Simulation summary

rev-vdW-DF2 predicts that WSe2 (P63/mmc) (2H polytype, in shear on (0001) along [2-1-10], other stresses relaxed) (remark: not checked against measurements) has an engineering shear strain at peak shear stress of 7.0 %.